CuNi2RuFe2 [C2] by HSEsol (remark: doubtful: it includes the strain energy of another functional's geometry) => energy of mixing ΔE_mix (reference states: Ru3Ni2Cu and Fe3Ni2Cu, both in space group C2) 21.82 meV per atom